According to TPSS, GePbC2 (space group P3m1) (remark: doubtful: it includes the strain energy of another functional's geometry) has a heat of formation of 1.02 eV/atom.
According to RPA@PBEsol, Co3Ti2Si (space group P-3m1) (remark: doubtful: it includes the strain energy of another functional's geometry) has a heat of formation of -0.46 eV/atom.
According to TM, Hf3SSe3Te2 (space group P3m1) (remark: doubtful: it includes the strain energy of another functional's geometry) has a heat of formation of -1.24 eV/atom.
At the SevenNet-l3i5 (machine-learned potential) level, Y6Rh2Al5ZnGe4 (space group Amm2) shows a heat of formation of -0.89 eV/atom.
According to revTPSS, SiSn (space group I-4m2) (remark: doubtful: it includes the strain energy of another functional's geometry) has a heat of formation of 0.24 eV/atom.
At the DFT-LDA level, Nb2SeS (space group Fmm2) (remark: doubtful: it includes the strain energy of another functional's geometry) shows a heat of formation of -0.91 eV/atom.
According to rVV10, C4H6Se (space group C2/c) has a heat of formation of 0.05 eV/atom.
According to r2SCAN meta-GGA, Zr6CuSn (space group Pm-3) has a heat of formation of -0.20 eV/atom.
At the r²SCAN+rVV10 level, TaNb3Ni2Si4 (space group Cm) (remark: doubtful: it includes the strain energy of another functional's geometry) shows a heat of formation of -0.76 eV/atom.
At the OFR2 level, Pt4AgPdGe2 (space group Cm) (remark: doubtful: it includes the strain energy of another functional's geometry) shows a heat of formation of -0.25 eV/atom.
At the r2SCAN meta-GGA level, MgCu4In (space group F-43m) shows a heat of formation of -0.12 eV/atom.
According to BEEF-vdW, Mn2CoMg (space group F-43m) (remark: doubtful) has a heat of formation of 0.13 eV/atom.
According to MACE-MPA-0 (machine-learned potential), CsNaCd2P2 (space group P4mm) has a heat of formation of -0.29 eV/atom.
According to DFT (PBEsol), Cd2HgSSe2 (space group Cmc21) has a heat of formation of -0.44 eV/atom.
At the r²SCAN-L level, Cu7Pb (space group Fm-3m) shows a heat of formation of 0.20 eV/atom.
According to DFT (PBEsol), AlCoSe3 (space group Cmc21) has a heat of formation of -0.52 eV/atom.
At the WC level, Sc5MnPd4 (space group P4/mmm) (spins ferromagnetic) (remark: doubtful: it includes the strain energy of another functional's geometry) shows a heat of formation of -0.71 eV/atom.
At the SOGGA level, Ru7Ir3 (space group P-6m2) (remark: doubtful: it includes the strain energy of another functional's geometry) shows a heat of formation of -0.04 eV/atom.
At the OFR2 level, EuSrTi2O6 (space group I-42m) (remark: doubtful: it includes the strain energy of another functional's geometry) shows a heat of formation of -3.32 eV/atom.
At the DFT (PBEsol) level, IrNiCu2Ag3 (space group Cm) shows a heat of formation of 0.26 eV/atom.
According to r²SCAN+rVV10, TiRhAgAl (space group I-4m2) has a heat of formation of -0.36 eV/atom.
At the SevenNet-0 (machine-learned potential) level, K2Zn3Cd5P2As4 (space group Fmm2) shows a heat of formation of -0.23 eV/atom.
According to DFT (PBEsol), TiCrIrZn (space group F-43m) has a heat of formation of -0.35 eV/atom.
According to LDA+SOC, IrRh7 (space group Fm-3m) (remark: doubtful: it includes the strain energy of another functional's geometry) has a heat of formation of 0.00 eV/atom.